| Crystal | System | Method | Remark | Oxygen-17 isotropic hyperfine coupling (HFC) [MHz] | Principal ¹⁷O HFCC (smallest in magnitude) [MHz] | Principal ¹⁷O HFCC (middle in magnitude) [MHz] | Principal ¹⁷O HFCC (largest in magnitude) [MHz] |
|---|---|---|---|---|---|---|---|
| amorphous 3:2:1 indium-gallium-zinc oxide | O atom (neighbours In at 2.10 Å (which has 5 O), In at 2.12 Å (5 O), In at 2.24 Å (6 O), In at 2.49 Å (5 O); 2.94 Å from the defect) at an O vacancy (charge +1; the missing O was bonded to 3 In; nearest metals In at 2.1 Å, In at 2.4 Å, In at 3.2 Å, In at 3.3 Å and Ga at 3.5 Å) | r²SCAN | not checked against measurements; a learned potential made the glass; it may ionize in a larger cell; this form is never the stable one in HSE06 | -81.0 | -76.0 | -77.0 | -89.0 |
| amorphous In-Ga oxide (In:Ga = 1:5) | O atom (neighbours Ga at 1.85 Å (which has 4 O), Ga at 1.92 Å (4 O), Ga at 1.95 Å (4 O); 3.16 Å from the defect) at an O vacancy (charge +1; the missing O was bonded to 1 In and 2 Ga; nearest metals Ga at 1.9 Å, In at 2.2 Å, Ga at 2.4 Å, Ga at 3.4 Å and Ga at 3.7 Å) | r²SCAN | not checked against measurements; a learned potential made the glass; this form is never the stable one in HSE06 | -47.5 | -41.1 | -41.3 | -60.2 |
| amorphous InGaZnO4 of low density (4.75 g/cm³) | O atom (neighbours Ga at 1.85 Å (which has 4 O), In at 2.09 Å (4 O), In at 2.39 Å (6 O); 3.19 Å from the defect) at an O vacancy (charge +1; the missing O was bonded to 3 In; nearest metals In at 2.0 Å, In at 2.3 Å, In at 2.4 Å, Ga at 3.3 Å and Ga at 3.7 Å) | LAK on r²SCAN geometries | not checked against measurements; a learned potential made the glass; this form is never the stable one in HSE06 | -51.3 | -34.9 | -35.8 | -83.4 |
| amorphous 1:2:1 indium-gallium-zinc oxide | O atom (neighbours Ga at 1.86 Å (which has 3 O), Zn at 1.96 Å (4 O), In at 2.17 Å (6 O); 3.42 Å from the defect) at an O vacancy holding one H (charge 0; as H on metal; the missing O was bonded to 2 In and 1 Ga; nearest metals Zn at 1.7 Å, Ga at 1.9 Å, In at 2.4 Å, In at 2.5 Å and In at 3.8 Å) | LAK on r²SCAN geometries | not checked against measurements; a learned potential made the glass; it may ionize in a larger cell; this form is never the stable one in HSE06 | -79.0 | -68.0 | -68.0 | -101 |
| amorphous 1:4:1 indium-gallium-zinc oxide | O atom (neighbours Ga at 1.82 Å (which has 3 O), Ga at 1.85 Å (4 O), Zn at 2.10 Å (5 O); 3.15 Å from the defect) at an O vacancy (charge +1; the missing O was bonded to 3 Ga; nearest metals Ga at 1.7 Å, Ga at 1.9 Å, Ga at 2.6 Å, Zn at 3.4 Å and Ga at 3.4 Å) | r²SCAN | not checked against measurements; a learned potential made the glass; this form is never the stable one in HSE06 | -17.5 | -3.3 | -3.6 | -45.5 |
| amorphous In-Ga oxide (In:Ga = 1:1) | O atom (neighbours In at 2.14 Å (which has 6 O), In at 2.16 Å (4 O), In at 2.21 Å (5 O); 2.85 Å from the defect) at an O vacancy (charge +1; the missing O was bonded to 2 In and 1 Ga; nearest metals In at 2.1 Å, In at 2.3 Å, Ga at 3.3 Å, In at 3.4 Å and In at 3.6 Å) | HSE06 on r²SCAN geometries | not checked against measurements; a learned potential made the glass; it may ionize in a larger cell; this form is never the stable one in HSE06 | -68.6 | -58.7 | -59.0 | -88.2 |
| amorphous ternary oxide containing gallium and zinc in a mole ratio of 2 to 1 | O atom (neighbours Ga at 1.81 Å (which has 4 O), Ga at 1.90 Å (4 O), Ga at 2.14 Å (5 O); 2.38 Å from the defect) at an O vacancy (charge +1; the missing O was bonded to 2 Ga and 1 Zn; nearest metals Zn at 1.6 Å, Ga at 1.7 Å, Ga at 3.1 Å, Ga at 3.3 Å and Ga at 3.3 Å) | LAK on r²SCAN geometries | not checked against measurements; a learned potential made the glass; this form is never the stable one in HSE06 | -51.0 | -37.9 | -38.2 | -77.0 |
| amorphous 2:3:1 indium-gallium-zinc oxide | O atom (neighbours Ga at 1.84 Å (which has 3 O), In at 2.06 Å (6 O), Zn at 2.10 Å (5 O); 3.15 Å from the defect) at an O vacancy (charge +1; the missing O was bonded to 2 In and 2 Ga; nearest metals Ga at 1.9 Å, In at 2.3 Å, Ga at 2.5 Å, In at 2.8 Å and In at 3.6 Å) | LAK on r²SCAN geometries | not checked against measurements; a learned potential made the glass; it may ionize in a larger cell; this form is never the stable one in HSE06 | -40.2 | -30.1 | -30.5 | -60.2 |
| amorphous In-Ga-Zn oxide (In:Ga:Zn = 1:3:6) | O atom (neighbours Zn at 1.90 Å (which has 3 O), Ga at 1.92 Å (4 O), Zn at 2.02 Å (4 O); 2.32 Å from the defect) at an O vacancy (charge +1; the missing O was bonded to 1 Ga and 3 Zn; nearest metals Ga at 1.6 Å, Zn at 2.0 Å, Zn at 2.0 Å, Zn at 2.6 Å and Zn at 3.5 Å) | LAK on r²SCAN geometries | not checked against measurements; a learned potential made the glass; this form is never the stable one in HSE06 | -51.1 | -40.7 | -41.0 | -71.4 |
| amorphous 2:1:1 indium-gallium-zinc oxide | O atom (neighbours Ga at 2.04 Å (which has 5 O), In at 2.16 Å (4 O), In at 2.17 Å (7 O), In at 2.32 Å (6 O); 2.62 Å from the defect) at an O vacancy (charge +1; the missing O was bonded to 3 In and 1 Zn; nearest metals In at 1.9 Å, Zn at 2.2 Å, In at 2.3 Å, In at 2.4 Å and Ga at 3.3 Å) | r²SCAN | not checked against measurements; a learned potential made the glass; this form is never the stable one in HSE06 | -79.0 | -62.0 | -62.0 | -114 |
| amorphous 4:2:3 indium-gallium-zinc oxide | O atom (neighbours Zn at 1.87 Å (which has 3 O), In at 2.08 Å (4 O), In at 2.17 Å (6 O); 2.66 Å from the defect) at an O vacancy (charge +1; the missing O was bonded to 2 In and 2 Zn; nearest metals In at 1.9 Å, Zn at 2.2 Å, In at 2.3 Å, Zn at 2.6 Å and In at 3.4 Å) | HSE06 on r²SCAN geometries | not checked against measurements; a learned potential made the glass; this form is never the stable one in HSE06 | -40.6 | -29.2 | -29.5 | -63.2 |
| amorphous 2:1:3 indium-gallium-zinc oxide | O atom (neighbours Ga at 1.83 Å (which has 4 O), Zn at 1.95 Å (4 O), In at 2.10 Å (6 O); H at 2.20 Å; 2.2 Å from the defect) at interstitial H (charge 0; as H on metal; nearest metals Zn at 1.8 Å, Zn at 1.9 Å, Zn at 2.6 Å, Ga at 2.6 Å and Zn at 3.0 Å) | LAK on r²SCAN geometries | a learned potential made the glass; the structure isn't a minimum in HSE06; this form is never the stable one in HSE06 | -30.4 | -12.5 | -12.7 | -66.0 |
| amorphous In-Ga-Zn oxide (In:Ga:Zn = 1:3:2) | O atom (neighbours Zn at 1.83 Å (which has 3 O), Ga at 1.85 Å (4 O), In at 2.30 Å (5 O); 2.68 Å from the defect) at an O vacancy (charge +1; the missing O was bonded to 2 In and 2 Zn; nearest metals In at 1.9 Å, In at 2.3 Å, Zn at 2.3 Å, Zn at 2.4 Å and Zn at 3.4 Å) | HSE06 on r²SCAN geometries | not checked against measurements; a learned potential made the glass; this form is never the stable one in HSE06 | -127 | -120 | -121 | -141 |
| amorphous ternary oxide containing indium and zinc in a mole ratio of 1 to 2 | O atom (neighbours Zn at 2.04 Å (which has 5 O), In at 2.10 Å (5 O), In at 2.15 Å (6 O); 3.18 Å from the defect) at an O vacancy (charge +1; the missing O was bonded to 2 In and 1 Zn; nearest metals Zn at 1.7 Å, In at 2.1 Å, In at 2.1 Å, Zn at 2.9 Å and Zn at 3.2 Å) | HSE06 on r²SCAN geometries | not checked against measurements; a learned potential made the glass; this form is never the stable one in HSE06 | -30.5 | -17.1 | -17.4 | -56.9 |
| amorphous Ga-Zn oxide (Ga:Zn = 1:2) | O atom (neighbours Zn at 1.89 Å (which has 3 O), Ga at 1.93 Å (4 O), Zn at 2.02 Å (4 O), Zn at 2.31 Å (5 O); 2.36 Å from the defect) at an O vacancy (charge +1; the missing O was bonded to 1 Ga and 2 Zn; nearest metals Ga at 1.8 Å, Zn at 2.1 Å, Zn at 2.3 Å, Zn at 3.2 Å and Ga at 3.4 Å) | r²SCAN | not checked against measurements; a learned potential made the glass; it may ionize in a larger cell; this form is never the stable one in HSE06 | -114 | -104 | -104 | -135 |
| amorphous ternary oxide containing indium and zinc in a mole ratio of 1 to 3 | O atom (neighbours Zn at 1.97 Å (which has 4 O), Zn at 2.03 Å (4 O), In at 2.19 Å (5 O), In at 2.39 Å (6 O); H at 2.18 Å; 2.18 Å from the defect) at interstitial H (charge 0; as H on metal; nearest metals Zn at 1.7 Å, Zn at 1.9 Å, In at 2.1 Å, In at 2.7 Å and Zn at 3.1 Å) | LAK on r²SCAN geometries | a learned potential made the glass; the structure isn't a minimum in HSE06; this form is never the stable one in HSE06 | -44.0 | -21.8 | -21.9 | -88.4 |
| non-crystalline Ga₂O₃ | O atom (neighbours Ga at 1.85 Å (which has 4 O), Ga at 1.88 Å (4 O), Ga at 1.92 Å (4 O); 3.63 Å from the defect) at an O vacancy holding one H (charge 0; as H on metal; the missing O was bonded to 3 Ga; nearest metals Ga at 1.7 Å, Ga at 1.9 Å, Ga at 2.1 Å, Ga at 2.8 Å and Ga at 3.1 Å) | LAK on r²SCAN geometries | not checked against measurements; a learned potential made the glass; this form is never the stable one in HSE06 | -117 | -106 | -106 | -138 |
| amorphous 1:1:2 indium-gallium-zinc oxide | O atom (neighbours Ga at 1.91 Å (which has 4 O), Zn at 2.00 Å (4 O), Zn at 2.03 Å (4 O), In at 2.27 Å (4 O); 2.77 Å from the defect) at an O vacancy (charge +1; the missing O was bonded to 1 In and 2 Zn; nearest metals Zn at 2.0 Å, Zn at 2.3 Å, In at 2.3 Å, Ga at 3.3 Å and Ga at 3.5 Å) | LAK on r²SCAN geometries | not checked against measurements; a learned potential made the glass; it may ionize in a larger cell; this form is never the stable one in HSE06 | -108 | -101 | -102 | -120 |
| amorphous ternary oxide containing gallium and zinc in a mole ratio of 5 to 1 | O atom (neighbours Ga at 1.88 Å (which has 4 O), Ga at 1.88 Å (4 O), Ga at 1.92 Å (3 O); 2.96 Å from the defect) at an O vacancy holding one H (charge 0; as H on metal; the missing O was bonded to 2 Ga and 1 Zn; nearest metals Ga at 1.6 Å, Ga at 1.8 Å, Zn at 2.2 Å, Ga at 2.9 Å and Ga at 3.1 Å) | HSE06 on r²SCAN geometries | not checked against measurements; a learned potential made the glass; it may ionize in a larger cell; this form is never the stable one in HSE06 | -61.7 | -49.5 | -49.9 | -85.7 |
| amorphous ternary oxide containing gallium and zinc in a mole ratio of 1 to 1 | O atom (neighbours Ga at 1.81 Å (which has 4 O), Ga at 1.84 Å (3 O), Zn at 2.03 Å (5 O); 3.06 Å from the defect) at an O vacancy holding one H (charge 0; as H on metal; the missing O was bonded to 2 Ga and 1 Zn; nearest metals Ga at 1.8 Å, Ga at 2.0 Å, Zn at 2.4 Å, Ga at 3.6 Å and Ga at 3.7 Å) | r²SCAN | not checked against measurements; a learned potential made the glass; this form is never the stable one in HSE06 | -42.3 | -30.7 | -30.8 | -65.3 |
| amorphous ternary oxide containing gallium and zinc in a mole ratio of 1 to 5 | O atom (neighbours Ga at 1.85 Å (which has 4 O), Zn at 1.90 Å (4 O), Zn at 1.92 Å (3 O); 2.45 Å from the defect) at interstitial H (charge 0; as H on metal; nearest metals Zn at 1.6 Å, Zn at 1.7 Å, Zn at 2.6 Å, Zn at 2.7 Å and Ga at 3.3 Å) | HSE06 on r²SCAN geometries | a learned potential made the glass; the structure isn't a minimum in HSE06; this form is never the stable one in HSE06 | -10.8 | 8.1 | 8.4 | -49.0 |
| amorphous In-Ga oxide (In:Ga = 3:1) | O atom (neighbours Ga at 1.89 Å (which has 3 O), In at 2.21 Å (5 O), In at 2.29 Å (6 O), In at 2.37 Å (6 O); 2.66 Å from the defect) at an O vacancy (charge +1; the missing O was bonded to 3 In and 1 Ga; nearest metals Ga at 1.9 Å, In at 2.1 Å, In at 2.4 Å, In at 2.5 Å and In at 3.7 Å) | r²SCAN | not checked against measurements; a learned potential made the glass; this form is never the stable one in HSE06 | -55.9 | -44.5 | -44.7 | -78.5 |
| amorphous 10:1:1 indium-gallium-zinc oxide | O atom (neighbours In at 2.11 Å (which has 4 O), In at 2.18 Å (6 O), In at 2.24 Å (6 O), In at 2.49 Å (7 O); 3.71 Å from the defect) at an O vacancy (charge +1; the missing O was bonded to 4 In; nearest metals In at 2.2 Å, In at 2.3 Å, In at 2.4 Å and In at 2.7 Å) | r²SCAN | not checked against measurements; a learned potential made the glass; it may ionize in a larger cell; this form is never the stable one in HSE06 | -23.2 | -17.1 | -17.2 | -35.3 |
| amorphous 4:1:1 indium-gallium-zinc oxide | O atom (neighbours Zn at 1.97 Å (which has 4 O), In at 2.09 Å (5 O), In at 2.09 Å (3 O); 3.5 Å from the defect) at an O vacancy holding one H (charge 0; as H on metal; the missing O was bonded to 1 In and 2 Ga; nearest metals In at 1.9 Å, Zn at 2.0 Å, In at 2.4 Å, In at 2.5 Å and Ga at 3.4 Å) | LAK on r²SCAN geometries | not checked against measurements; a learned potential made the glass; the structure isn't a minimum in HSE06; this form is never the stable one in HSE06 | -37.3 | -25.3 | -25.9 | -60.6 |
| amorphous ternary oxide containing indium and zinc in a mole ratio of 1 to 1 | O atom (neighbours Zn at 1.92 Å (which has 4 O), Zn at 1.95 Å (4 O), Zn at 1.97 Å (3 O), In at 2.28 Å (6 O); 3.37 Å from the defect) at an O vacancy (charge +1; the missing O was bonded to 1 In and 2 Zn; nearest metals Zn at 1.7 Å, Zn at 2.0 Å, In at 2.4 Å, In at 3.4 Å and Zn at 3.6 Å) | LAK on r²SCAN geometries | not checked against measurements; a learned potential made the glass; the structure isn't a minimum in HSE06; it may ionize in a larger cell; this form is never the stable one in HSE06 | -41.3 | -32.1 | -32.3 | -59.6 |
| amorphous In-Ga-Zn oxide (In:Ga:Zn = 5:1:6) | O atom (neighbours Zn at 1.97 Å (which has 3 O), In at 2.12 Å (5 O), Zn at 2.14 Å (5 O), Zn at 2.14 Å (4 O); 2.59 Å from the defect) at interstitial H (charge 0; as H on metal; nearest metals Zn at 1.7 Å, Zn at 1.7 Å, In at 3.0 Å, Ga at 3.3 Å and Zn at 3.7 Å) | LAK on r²SCAN geometries | a learned potential made the glass; the structure isn't a minimum in HSE06; this form is never the stable one in HSE06 | -38.0 | -15.2 | -15.6 | -83.2 |
| amorphous ternary oxide containing indium and zinc in a mole ratio of 2 to 1 | O atom (neighbours Zn at 2.02 Å (which has 4 O), Zn at 2.03 Å (4 O), In at 2.11 Å (3 O), In at 2.38 Å (6 O); 1.67 Å from the defect) at an O vacancy (charge +1; the missing O was bonded to 1 In and 3 Zn; nearest metals Zn at 1.9 Å, Zn at 2.4 Å, In at 2.4 Å, Zn at 2.5 Å and In at 3.3 Å) | HSE06 on r²SCAN geometries | not checked against measurements; a learned potential made the glass; this form is never the stable one in HSE06 | -64.2 | -46.4 | -46.9 | -99.4 |